With r2SCAN, we obtain for MgTi$_4$Pt$_5$ in P4/mmm, tetragonal a bulk resistivity times mean free path along the axis where the product is largest of 15.6 ×10⁻¹⁶ Ω m².
Calculations on BaPtCuBi$_2$ in P2$_1$/m, monoclinic with r2SCAN+rVV10 yield a bulk resistivity times mean free path along the axis where the product is largest of 37.6 ×10⁻¹⁶ Ω m².
With r2SCAN, we obtain for La$_3$CO$_2$ in Fddd, orthorhombic a bulk resistivity times mean free path along the axis where the product is largest of 25.7 ×10⁻¹⁶ Ω m².
Calculations on Y$_6$Ni$_2$Te in Immm, orthorhombic with r2SCAN yield a bulk resistivity times mean free path along the axis where the product is largest of 53.2 ×10⁻¹⁶ Ω m².
With r2SCAN, we obtain for La$_4$Ag$_2$GaAl in R-3m, rhombohedral a bulk resistivity times mean free path along the axis where the product is largest of 26.6 ×10⁻¹⁶ Ω m² and a degree of transport spin polarisation of -8 %.
Calculations on Ti$_2$V$_4$C$_3$S$_3$ in C2/c, monoclinic with r2SCAN yield a bulk resistivity times mean free path along the axis where the product is largest of 56.5 ×10⁻¹⁶ Ω m².
Calculations on CrMnAs2 in P-3m1 with r2SCAN yield a bulk resistivity times mean free path along the axis where the product is largest of 17.3 ×10⁻¹⁶ Ω m² and a degree of transport spin polarisation of 71 %.
Calculations on La$_2$Pd$_8$B in Amm2, orthorhombic with r2SCAN yield a bulk resistivity times mean free path along the axis where the product is largest of 32.8 ×10⁻¹⁶ Ω m².
Calculations on Ca$_3$Ir$_6$P$_5$ in Pmmn, orthorhombic with r2SCAN yield a bulk resistivity times mean free path along the axis where the product is largest of 73.7 ×10⁻¹⁶ Ω m².
Calculations on YZr2Ga9 in P4/mmm with r2SCAN yield a bulk resistivity times mean free path along the axis where the product is largest of 13.5 ×10⁻¹⁶ Ω m².
Calculations on ScFeCoSi$_2$ in I-4m2, tetragonal with r2SCAN yield a bulk resistivity times mean free path along the axis where the product is largest of 15.8 ×10⁻¹⁶ Ω m².
Calculations on Nb$_{12}$RhPt$_3$ in Pmmm, orthorhombic with r2SCAN yield a bulk resistivity times mean free path along the axis where the product is largest of 21.0 ×10⁻¹⁶ Ω m².